We ran PET-OMat, harmonic, on a structure that the potential relaxed and DFT didn't on Fe2Ga2Ge3 in P-4m2 and found that its lowest zone-center optical phonon frequency (MLIP, imaginary shown as negative) is -24 1/cm, its ML-potential frequency of the top Gamma-point phonon excluding the LO shift is 285 1/cm, its lowest cell-doubling zone-boundary phonon frequency (MLIP, imaginary modes shown as negative) is -24 1/cm, its most negative phonon frequency (MLIP, 0 if no imaginary modes) is -24 1/cm and its upper limit of the phonon spectrum predicted by an ML potential is 290 1/cm.

When PtAu2MoO6 in P2/c is calculated with PET-MAD, harmonic, on a structure that the potential relaxed and DFT didn't, the lowest zone-center optical phonon frequency (MLIP, imaginary shown as negative) is 31 1/cm, the ML-potential frequency of the top Gamma-point phonon excluding the LO shift is 898 1/cm, the lowest cell-doubling zone-boundary phonon frequency (MLIP, imaginary modes shown as negative) is 16 1/cm, the most negative phonon frequency (MLIP, 0 if no imaginary modes) is 0 1/cm, the upper limit of the phonon spectrum predicted by an ML potential is 909 1/cm and the average vibrational frequency calculated with a machine-learned force field is 346 1/cm.

We ran PET-OMat, harmonic, on a structure that the potential relaxed and DFT didn't on SnVO2 in Cmcm and found that its lowest zone-center optical phonon frequency (MLIP, imaginary shown as negative) is 35 1/cm, its ML-potential frequency of the top Gamma-point phonon excluding the LO shift is 523 1/cm, its lowest cell-doubling zone-boundary phonon frequency (MLIP, imaginary modes shown as negative) is 22 1/cm, its most negative phonon frequency (MLIP, 0 if no imaginary modes) is 0 1/cm, its upper limit of the phonon spectrum predicted by an ML potential is 527 1/cm and its average vibrational frequency calculated with a machine-learned force field is 260 1/cm.

When La3Zr5Ta2 in Pm is calculated with a learned potential, harmonic, on a structure that the potential relaxed and DFT didn't, the lowest zone-center optical phonon frequency (MLIP, imaginary shown as negative) is -24 1/cm, the ML-potential frequency of the top Gamma-point phonon excluding the LO shift is 239 1/cm, the lowest cell-doubling zone-boundary phonon frequency (MLIP, imaginary modes shown as negative) is -24 1/cm, the most negative phonon frequency (MLIP, 0 if no imaginary modes) is -24 1/cm and the upper limit of the phonon spectrum predicted by an ML potential is 239 1/cm.

We ran PET-MAD, harmonic, on a structure that the potential relaxed and DFT didn't on LaZnO2 in P4/nmm and found that its lowest zone-center optical phonon frequency (MLIP, imaginary shown as negative) is -76 1/cm, its ML-potential frequency of the top Gamma-point phonon excluding the LO shift is 601 1/cm, its lowest cell-doubling zone-boundary phonon frequency (MLIP, imaginary modes shown as negative) is -130 1/cm, its most negative phonon frequency (MLIP, 0 if no imaginary modes) is -130 1/cm and its upper limit of the phonon spectrum predicted by an ML potential is 649 1/cm.

When ZrAg4As3 in Pm is calculated with PET-MAD, harmonic, on a structure that the potential relaxed and DFT didn't, the lowest zone-center optical phonon frequency (MLIP, imaginary shown as negative) is -13 1/cm, the ML-potential frequency of the top Gamma-point phonon excluding the LO shift is 255 1/cm, the lowest cell-doubling zone-boundary phonon frequency (MLIP, imaginary modes shown as negative) is -13 1/cm, the most negative phonon frequency (MLIP, 0 if no imaginary modes) is -13 1/cm and the upper limit of the phonon spectrum predicted by an ML potential is 255 1/cm.

We ran PET-MAD, harmonic, on a structure that the potential relaxed and DFT didn't on SrHf2O5 in P1 and found that its lowest zone-center optical phonon frequency (MLIP, imaginary shown as negative) is 21 1/cm, its ML-potential frequency of the top Gamma-point phonon excluding the LO shift is 834 1/cm, its lowest cell-doubling zone-boundary phonon frequency (MLIP, imaginary modes shown as negative) is 8 1/cm, its most negative phonon frequency (MLIP, 0 if no imaginary modes) is 0 1/cm, its upper limit of the phonon spectrum predicted by an ML potential is 844 1/cm and its average vibrational frequency calculated with a machine-learned force field is 315 1/cm.

We ran PET-OMat, harmonic, on a structure that the potential relaxed and DFT didn't on YPtCrO5 in P212121 and found that its lowest zone-center optical phonon frequency (MLIP, imaginary shown as negative) is 92 1/cm, its ML-potential frequency of the top Gamma-point phonon excluding the LO shift is 659 1/cm, its lowest cell-doubling zone-boundary phonon frequency (MLIP, imaginary modes shown as negative) is 54 1/cm, its most negative phonon frequency (MLIP, 0 if no imaginary modes) is 0 1/cm, its upper limit of the phonon spectrum predicted by an ML potential is 668 1/cm and its average vibrational frequency calculated with a machine-learned force field is 371 1/cm.

When ScFe in R-3m is calculated with PET-OMat, harmonic, on a structure that the potential relaxed and DFT didn't, the lowest zone-center optical phonon frequency (MLIP, imaginary shown as negative) is 17 1/cm, the ML-potential frequency of the top Gamma-point phonon excluding the LO shift is 326 1/cm, the lowest cell-doubling zone-boundary phonon frequency (MLIP, imaginary modes shown as negative) is 7 1/cm and the upper limit of the phonon spectrum predicted by an ML potential is 326 1/cm.

When Pt3S2 in Pmmm is calculated with PET-MAD, harmonic, on a structure that the potential relaxed and DFT didn't, the lowest zone-center optical phonon frequency (MLIP, imaginary shown as negative) is 4 1/cm, the ML-potential frequency of the top Gamma-point phonon excluding the LO shift is 473 1/cm, the lowest cell-doubling zone-boundary phonon frequency (MLIP, imaginary modes shown as negative) is 2 1/cm, the most negative phonon frequency (MLIP, 0 if no imaginary modes) is 0 1/cm, the upper limit of the phonon spectrum predicted by an ML potential is 473 1/cm and the average vibrational frequency calculated with a machine-learned force field is 218 1/cm.

When PtAu2ZrO5 in Pmn21 is calculated with PET-OMat, harmonic, on a structure that the potential relaxed and DFT didn't, the lowest zone-center optical phonon frequency (MLIP, imaginary shown as negative) is 2 1/cm, the ML-potential frequency of the top Gamma-point phonon excluding the LO shift is 763 1/cm, the lowest cell-doubling zone-boundary phonon frequency (MLIP, imaginary modes shown as negative) is 1 1/cm, the most negative phonon frequency (MLIP, 0 if no imaginary modes) is 0 1/cm, the upper limit of the phonon spectrum predicted by an ML potential is 781 1/cm and the average vibrational frequency calculated with a machine-learned force field is 312 1/cm.

We ran PET-MAD, harmonic, on a structure that the potential relaxed and DFT didn't on K3SrF5 in P21/m and found that its lowest zone-center optical phonon frequency (MLIP, imaginary shown as negative) is 10 1/cm, its ML-potential frequency of the top Gamma-point phonon excluding the LO shift is 383 1/cm, its lowest cell-doubling zone-boundary phonon frequency (MLIP, imaginary modes shown as negative) is 5 1/cm, its most negative phonon frequency (MLIP, 0 if no imaginary modes) is 0 1/cm, its upper limit of the phonon spectrum predicted by an ML potential is 404 1/cm and its average vibrational frequency calculated with a machine-learned force field is 178 1/cm.

We ran PET-MAD, harmonic, on a structure that the potential relaxed and DFT didn't on WOI2 in Pmmn and found that its lowest zone-center optical phonon frequency (MLIP, imaginary shown as negative) is 14 1/cm, its ML-potential frequency of the top Gamma-point phonon excluding the LO shift is 490 1/cm, its lowest cell-doubling zone-boundary phonon frequency (MLIP, imaginary modes shown as negative) is 9 1/cm, its most negative phonon frequency (MLIP, 0 if no imaginary modes) is 0 1/cm, its upper limit of the phonon spectrum predicted by an ML potential is 832 1/cm and its average vibrational frequency calculated with a machine-learned force field is 186 1/cm.

We ran PET-MAD, harmonic, on a structure that the potential relaxed and DFT didn't on WB6 in R-3c and found that its lowest zone-center optical phonon frequency (MLIP, imaginary shown as negative) is 33 1/cm, its ML-potential frequency of the top Gamma-point phonon excluding the LO shift is 1004 1/cm, its lowest cell-doubling zone-boundary phonon frequency (MLIP, imaginary modes shown as negative) is 56 1/cm, its most negative phonon frequency (MLIP, 0 if no imaginary modes) is 0 1/cm, its upper limit of the phonon spectrum predicted by an ML potential is 1004 1/cm and its average vibrational frequency calculated with a machine-learned force field is 575 1/cm.

We ran PET-MAD, harmonic, on a structure that the potential relaxed and DFT didn't on Ga2Ge3Bi5 in Pm and found that its lowest zone-center optical phonon frequency (MLIP, imaginary shown as negative) is -28 1/cm, its ML-potential frequency of the top Gamma-point phonon excluding the LO shift is 288 1/cm, its lowest cell-doubling zone-boundary phonon frequency (MLIP, imaginary modes shown as negative) is -28 1/cm, its most negative phonon frequency (MLIP, 0 if no imaginary modes) is -28 1/cm and its upper limit of the phonon spectrum predicted by an ML potential is 288 1/cm.

We ran PET-MAD, harmonic, on a structure that the potential relaxed and DFT didn't on W2CuSn in P3 and found that its lowest zone-center optical phonon frequency (MLIP, imaginary shown as negative) is 4 1/cm, its ML-potential frequency of the top Gamma-point phonon excluding the LO shift is 259 1/cm, its lowest cell-doubling zone-boundary phonon frequency (MLIP, imaginary modes shown as negative) is 2 1/cm, its most negative phonon frequency (MLIP, 0 if no imaginary modes) is 0 1/cm, its upper limit of the phonon spectrum predicted by an ML potential is 259 1/cm and its average vibrational frequency calculated with a machine-learned force field is 142 1/cm.

We ran PET-OMat, harmonic, on a structure that the potential relaxed and DFT didn't on HfTi3O5 in C2/m and found that its lowest zone-center optical phonon frequency (MLIP, imaginary shown as negative) is 25 1/cm, its ML-potential frequency of the top Gamma-point phonon excluding the LO shift is 756 1/cm, its lowest cell-doubling zone-boundary phonon frequency (MLIP, imaginary modes shown as negative) is 13 1/cm, its most negative phonon frequency (MLIP, 0 if no imaginary modes) is 0 1/cm, its upper limit of the phonon spectrum predicted by an ML potential is 767 1/cm and its average vibrational frequency calculated with a machine-learned force field is 339 1/cm.

We ran PET-MAD, harmonic, on a structure that the potential relaxed and DFT didn't on Ir3BSb in P-1 and found that its lowest zone-center optical phonon frequency (MLIP, imaginary shown as negative) is 25 1/cm, its ML-potential frequency of the top Gamma-point phonon excluding the LO shift is 715 1/cm, its lowest cell-doubling zone-boundary phonon frequency (MLIP, imaginary modes shown as negative) is 10 1/cm, its most negative phonon frequency (MLIP, 0 if no imaginary modes) is 0 1/cm, its upper limit of the phonon spectrum predicted by an ML potential is 715 1/cm and its average vibrational frequency calculated with a machine-learned force field is 224 1/cm.

When NiCuSi2 in Pmmn is calculated with PET-MAD, harmonic, on a structure that the potential relaxed and DFT didn't, the lowest zone-center optical phonon frequency (MLIP, imaginary shown as negative) is -11 1/cm, the ML-potential frequency of the top Gamma-point phonon excluding the LO shift is 410 1/cm, the lowest cell-doubling zone-boundary phonon frequency (MLIP, imaginary modes shown as negative) is -25 1/cm, the most negative phonon frequency (MLIP, 0 if no imaginary modes) is -25 1/cm and the upper limit of the phonon spectrum predicted by an ML potential is 422 1/cm.

When NaPdZn in P2/m is calculated with PET-MAD, harmonic, on a structure that the potential relaxed and DFT didn't, the lowest zone-center optical phonon frequency (MLIP, imaginary shown as negative) is 5 1/cm, the ML-potential frequency of the top Gamma-point phonon excluding the LO shift is 223 1/cm, the lowest cell-doubling zone-boundary phonon frequency (MLIP, imaginary modes shown as negative) is 1 1/cm, the most negative phonon frequency (MLIP, 0 if no imaginary modes) is 0 1/cm, the upper limit of the phonon spectrum predicted by an ML potential is 223 1/cm and the average vibrational frequency calculated with a machine-learned force field is 124 1/cm.

When GeC in P21/m is calculated with PET-MAD, harmonic, on a structure that the potential relaxed and DFT didn't, the lowest zone-center optical phonon frequency (MLIP, imaginary shown as negative) is 6 1/cm, the ML-potential frequency of the top Gamma-point phonon excluding the LO shift is 1643 1/cm, the lowest cell-doubling zone-boundary phonon frequency (MLIP, imaginary modes shown as negative) is 1 1/cm, the most negative phonon frequency (MLIP, 0 if no imaginary modes) is 0 1/cm, the upper limit of the phonon spectrum predicted by an ML potential is 1643 1/cm and the average vibrational frequency calculated with a machine-learned force field is 547 1/cm.

When Cu3SF in P212121 is calculated with PET-MAD, harmonic, on a structure that the potential relaxed and DFT didn't, the lowest zone-center optical phonon frequency (MLIP, imaginary shown as negative) is 38 1/cm, the ML-potential frequency of the top Gamma-point phonon excluding the LO shift is 384 1/cm, the lowest cell-doubling zone-boundary phonon frequency (MLIP, imaginary modes shown as negative) is 33 1/cm, the most negative phonon frequency (MLIP, 0 if no imaginary modes) is 0 1/cm, the upper limit of the phonon spectrum predicted by an ML potential is 391 1/cm and the average vibrational frequency calculated with a machine-learned force field is 175 1/cm.

We ran PET-MAD, harmonic, on a structure that the potential relaxed and DFT didn't on Ta2ON2 in Pmn21 and found that its lowest zone-center optical phonon frequency (MLIP, imaginary shown as negative) is 92 1/cm, its ML-potential frequency of the top Gamma-point phonon excluding the LO shift is 796 1/cm, its lowest cell-doubling zone-boundary phonon frequency (MLIP, imaginary modes shown as negative) is 55 1/cm, its most negative phonon frequency (MLIP, 0 if no imaginary modes) is 0 1/cm, its upper limit of the phonon spectrum predicted by an ML potential is 797 1/cm and its average vibrational frequency calculated with a machine-learned force field is 368 1/cm.

When RaRhCuH6 in P63/m is calculated with PET-MAD, harmonic, on a structure that the potential relaxed and DFT didn't, the lowest zone-center optical phonon frequency (MLIP, imaginary shown as negative) is 31 1/cm, the ML-potential frequency of the top Gamma-point phonon excluding the LO shift is 1831 1/cm, the lowest cell-doubling zone-boundary phonon frequency (MLIP, imaginary modes shown as negative) is 21 1/cm, the most negative phonon frequency (MLIP, 0 if no imaginary modes) is 0 1/cm, the upper limit of the phonon spectrum predicted by an ML potential is 1832 1/cm and the average vibrational frequency calculated with a machine-learned force field is 711 1/cm.

We ran PET-MAD, harmonic, on a structure that the potential relaxed and DFT didn't on BaLa2Ga2As4 in Pc and found that its lowest zone-center optical phonon frequency (MLIP, imaginary shown as negative) is 18 1/cm, its ML-potential frequency of the top Gamma-point phonon excluding the LO shift is 271 1/cm, its lowest cell-doubling zone-boundary phonon frequency (MLIP, imaginary modes shown as negative) is 9 1/cm, its most negative phonon frequency (MLIP, 0 if no imaginary modes) is 0 1/cm, its upper limit of the phonon spectrum predicted by an ML potential is 271 1/cm and its average vibrational frequency calculated with a machine-learned force field is 128 1/cm.

We ran PET-MAD, harmonic, on a structure that the potential relaxed and DFT didn't on ScS2 in P2/c and found that its lowest zone-center optical phonon frequency (MLIP, imaginary shown as negative) is 15 1/cm, its ML-potential frequency of the top Gamma-point phonon excluding the LO shift is 471 1/cm, its lowest cell-doubling zone-boundary phonon frequency (MLIP, imaginary modes shown as negative) is 6 1/cm, its most negative phonon frequency (MLIP, 0 if no imaginary modes) is 0 1/cm, its upper limit of the phonon spectrum predicted by an ML potential is 473 1/cm and its average vibrational frequency calculated with a machine-learned force field is 221 1/cm.

When YPdRuO5 in P21/c is calculated with PET-OMat, harmonic, on a structure that the potential relaxed and DFT didn't, the lowest zone-center optical phonon frequency (MLIP, imaginary shown as negative) is 72 1/cm, the ML-potential frequency of the top Gamma-point phonon excluding the LO shift is 645 1/cm, the lowest cell-doubling zone-boundary phonon frequency (MLIP, imaginary modes shown as negative) is 40 1/cm, the most negative phonon frequency (MLIP, 0 if no imaginary modes) is 0 1/cm, the upper limit of the phonon spectrum predicted by an ML potential is 648 1/cm and the average vibrational frequency calculated with a machine-learned force field is 321 1/cm.

We ran PET-MAD, harmonic, on a structure that the potential relaxed and DFT didn't on AuTaSe in C2/m and found that its lowest zone-center optical phonon frequency (MLIP, imaginary shown as negative) is 3 1/cm, its ML-potential frequency of the top Gamma-point phonon excluding the LO shift is 275 1/cm, its lowest cell-doubling zone-boundary phonon frequency (MLIP, imaginary modes shown as negative) is -57 1/cm, its most negative phonon frequency (MLIP, 0 if no imaginary modes) is -57 1/cm and its upper limit of the phonon spectrum predicted by an ML potential is 281 1/cm.

When Hf7Si in Fmmm is calculated with PET-MAD, harmonic, on a structure that the potential relaxed and DFT didn't, the lowest zone-center optical phonon frequency (MLIP, imaginary shown as negative) is 16 1/cm, the ML-potential frequency of the top Gamma-point phonon excluding the LO shift is 381 1/cm, the lowest cell-doubling zone-boundary phonon frequency (MLIP, imaginary modes shown as negative) is 8 1/cm, the most negative phonon frequency (MLIP, 0 if no imaginary modes) is 0 1/cm, the upper limit of the phonon spectrum predicted by an ML potential is 381 1/cm and the average vibrational frequency calculated with a machine-learned force field is 134 1/cm.

We ran a learned potential, harmonic, on a structure that the potential relaxed and DFT didn't on K3Na(SeS)(CO3) in P3 and found that its lowest zone-center optical phonon frequency (MLIP, imaginary shown as negative) is 60 1/cm, its ML-potential frequency of the top Gamma-point phonon excluding the LO shift is 1444 1/cm, its lowest cell-doubling zone-boundary phonon frequency (MLIP, imaginary modes shown as negative) is -65 1/cm, its most negative phonon frequency (MLIP, 0 if no imaginary modes) is -65 1/cm and its upper limit of the phonon spectrum predicted by an ML potential is 1507 1/cm.

When Hf3O5 in P21 is calculated with PET-OMat, harmonic, on a structure that the potential relaxed and DFT didn't, the lowest zone-center optical phonon frequency (MLIP, imaginary shown as negative) is 25 1/cm, the ML-potential frequency of the top Gamma-point phonon excluding the LO shift is 749 1/cm, the lowest cell-doubling zone-boundary phonon frequency (MLIP, imaginary modes shown as negative) is 12 1/cm, the most negative phonon frequency (MLIP, 0 if no imaginary modes) is 0 1/cm, the upper limit of the phonon spectrum predicted by an ML potential is 776 1/cm and the average vibrational frequency calculated with a machine-learned force field is 336 1/cm.

When TaSiO4 in P3 is calculated with PET-MAD, harmonic, on a structure that the potential relaxed and DFT didn't, the lowest zone-center optical phonon frequency (MLIP, imaginary shown as negative) is -30 1/cm, the ML-potential frequency of the top Gamma-point phonon excluding the LO shift is 1241 1/cm, the lowest cell-doubling zone-boundary phonon frequency (MLIP, imaginary modes shown as negative) is -30 1/cm, the most negative phonon frequency (MLIP, 0 if no imaginary modes) is -30 1/cm and the upper limit of the phonon spectrum predicted by an ML potential is 1241 1/cm.